First-principles data

compound  symmetry  case  experiment  method  remark  electron affinity [eV]
PbSnTe2  P4/mmm, No. 123  (1 1 0) surface plane, 9.5 Å film  -  LAK  -  3.6
HfTiO4  I-4m2, No. 119  (1 0 0) surface plane, 5.9 Å film  -  PBE  -  4.1
CsMgCl3  -  thin film exposing the (11-20) face, about 7 Å thick (on the ordered crystal's own axes)  -  PBE  -  2.0
Sb3GaSe4Te2  -  2D form  -  HSE06  doubtful: this k-mesh is coarse for a metal  4.5
CdZnTe2  P3m1, No. 156  (11-20) surface plane, 9.0 Å film  -  PBEsol  -  3.8
2H-GeC  -  (10-10) surface plane, 8.4 Å film, hydrogen-capped  -  PBE  -  1.8
tetragonal HfO2  -  (1 0 0) surface plane, 10.7 Å film  HfO2 (phase not stated): electron affinity = 2.5 eV  PBEsol  -  1.9
Fe2P-type BaCl2  -  (10-10) surface plane, 20.7 Å film  -  r²SCAN  -  2.0
ScSbSeTe2  -  neutral Te-on-Sb antisite in a sheet, 35-atom cell  -  r²SCAN  doubtful  4.8
3R-MoS2  R3m  sheet, 3 layers  MoS2 (P63/mmc): electron affinity = 4 eV  LDA  doubtful  4.5
Ga3PAsSb  P3m1  (11-20) surface, 8.1 Å film  -  PBE+D3(BJ)  -  3.8
double perovskite MgLa2TiO6  -  (0 1 0) surface plane, 8.5 Å film  -  PBE  -  2.7